Calculated properties

When WReSSe₃ (No. 31) is calculated with rVV10, the V/N is 20.3 Å^3/atom.
When Ti₃Mo₂Pt (No. 123) is calculated with DFT (PBEsol), the DOS near E_F (about ±0.4 eV) is 0.957 states/eV per atom.